First-principles data

## half-Heusler HfPdSn
r²SCAN+rVV10 results
net magnetic moment μ: 0.0 μB/atom

## rhombohedral Li2GaAlO4 in R-3m, rhombohedral
r2SCAN meta-GGA results
net magnetic moment μ: 0.0 μB/atom

## orthorhombic CsYZnTe3 in Cmcm, orthorhombic
r²SCAN+rVV10 results
net magnetic moment μ: 0.0 μB/atom

## hexagonal nickel monoboride in P6_3/mmc, hexagonal
DFT (PBEsol) results
net magnetic moment μ: 0.0 μB/atom

## PrNiGa in P4/nmm
r2SCAN meta-GGA results
remark: 4f moments left out
net magnetic moment μ: 0.0 μB/atom

## monoclinic CaZnMoO5 in C2/m, monoclinic
r2SCAN meta-GGA results
net magnetic moment μ: 0.0 μB/atom

## hexagonal Ta6Au3N2 in P6_3/mcm, hexagonal
r2SCAN meta-GGA results
net magnetic moment μ: 0.0 μB/atom

## MgSc5Nb6O24 in P-1
r2SCAN meta-GGA results
remark: the magnetic order is undecided
net magnetic moment μ: 0.0 μB/atom

## strontium pyroantimonate weberite
r2SCAN meta-GGA results
net magnetic moment μ: 0.0 μB/atom

## alpha-MnS in Fm-3m
HSE06 hybrid DFT results
net magnetic moment μ: 0.0 μB/atom

## Pb2SnO6 in P42/mnm
r2SCAN meta-GGA results
net magnetic moment μ: 0.0 μB/atom

## hexagonal Zr4C3S in P6_3/mmc, hexagonal
r2SCAN meta-GGA results
net magnetic moment μ: 0.0 μB/atom